Simulation summary

Crystal & Case & Functional & Remark & Mo 3d5/2 core-level binding energy relative to EF (calibrated against one experimental peak) [eV] & EB(Mo 3d5/2) − EB(substrate Mo 3d5/2) [eV] & Mo 3d5/2 BE shift from the substrate line (initial-state part only) [eV] & Relaxation contribution to the Mo 3d5/2 chemical shift with respect to the substrate peak [eV] \\
\hline
bare (110)-oriented molybdenum surface & surface Mo atom (bonded to 10 Mo, and to W and Cl of the adsorbate; level with the adsorbate-free surface's top heavy atom; one of 3 alike) beside the adsorbed product of the step WCl4* → WCl3* + Cl* (earlier: WCl5 dissociates at its bond to Cl), at a coverage of 0.89/nm² & r2SCAN ΔSCF on r2SCAN+rVV10 geometries & its lab check passed, but had no case like this; the product may have lower forms & 227.65 & -0.25 & -0.19 & -0.06 \\